{"formula": "Co4Ta2W3", "sg": "P-3m1", "xc": "HISS", "net magnetization [μ_B/atom]": 0.9}
{"formula": "ClCoF", "sg": "P2_1/m", "case": "two-up, two-down spin sequence", "xc": "B3PW91", "net magnetization [μ_B/atom]": 0.0}
{"formula": "FeIr8", "sg": "I4/mmm", "xc": "r²SCAN+rVV10", "net magnetization [μ_B/atom]": 0.2}
{"formula": "O4TaTi", "sg": "P2/c", "xc": "PBEsol+SOC", "net magnetization [μ_B/atom]": 0.2}
{"formula": "CmSi2", "sg": "I41/amd", "xc": "PBEsol+U", "net magnetization [μ_B/atom]": 2.1}
{"formula": "Cd3MnTe4", "sg": "R3m", "case": "AFM, alternating (10-10) planes", "xc": "DFT (LDA)", "net magnetization [μ_B/atom]": 0.0}
{"formula": "Cr2S4Zr", "sg": "C2/m", "case": "FM ordering", "xc": "DFT-r2SCAN", "net magnetization [μ_B/atom]": 1.0}
{"formula": "Ge3V5", "sg": "P6_3/mcm", "case": "+2% strain along the [1-100] axis, no transverse cell relaxation", "xc": "DFT-r2SCAN", "remark": "doubtful", "net magnetization [μ_B/atom]": 0.3}
{"formula": "MgNi7", "sg": "Fm-3m", "case": "+0.5% (001) biaxial strain", "xc": "DFT-PBEsol", "remark": "doubtful", "net magnetization [μ_B/atom]": 0.4}
{"formula": "CaNi5", "sg": "P6/mmm", "xc": "DFT-r2SCAN", "net magnetization [μ_B/atom]": 0.4}
{"formula": "GaPt2Pu2", "sg": "P4/mbm", "xc": "HISS", "remark": "not the ground state", "net magnetization [μ_B/atom]": 2.0}
{"formula": "Ag2Cr2SnS6", "sg": "C2", "xc": "DFT-HSE06", "net magnetization [μ_B/atom]": 0.5}
{"formula": "MnAlBSnO6", "sg": "R3", "case": "on the lattice of HgAlBSnO6", "xc": "r²SCANh", "net magnetization [μ_B/atom]": 0.5}
{"formula": "AgCo8NiPt2", "sg": "P2/m", "xc": "DFT-PBEsol", "net magnetization [μ_B/atom]": 1.3}
{"formula": "Fe7Ni2", "sg": "P-3m1", "xc": "rVV10", "net magnetization [μ_B/atom]": 2.1}
{"formula": "La3CeCu2O8", "sg": "Amm2", "xc": "DFT-HSE06", "net magnetization [μ_B/atom]": 0.0}
{"formula": "Ni4PdPt3", "sg": "Pmm2", "xc": "DFT-HSE06", "net magnetization [μ_B/atom]": 0.7}
{"formula": "C4CrHfNb2", "sg": "C2/m", "xc": "DFT-HSE06", "net magnetization [μ_B/atom]": 0.3}
{"formula": "Pd2Si2U", "sg": "I4/mmm", "case": "+3.6% (001) biaxial strain, out-of-plane dimension fixed", "xc": "LDA (VWN)", "net magnetization [μ_B/atom]": 0.0}
{"formula": "ScVO3", "sg": "Pnma", "xc": "SOGGA", "net magnetization [μ_B/atom]": 0.4}
{"formula": "CoRu7W2", "sg": "P3m1", "xc": "DFT-HSE06", "net magnetization [μ_B/atom]": 0.2}
{"formula": "Fe2NiRu6Sc3", "sg": "R-3m", "xc": "EV93", "net magnetization [μ_B/atom]": 0.4}
{"formula": "Ag2FeO4Zn", "sg": "P2/m", "case": "parallel spins", "xc": "DFT-PBEsol", "net magnetization [μ_B/atom]": 0.2}
{"formula": "CsMnO6Os", "sg": "P-31m", "xc": "DFT-r2SCAN", "net magnetization [μ_B/atom]": 0.2}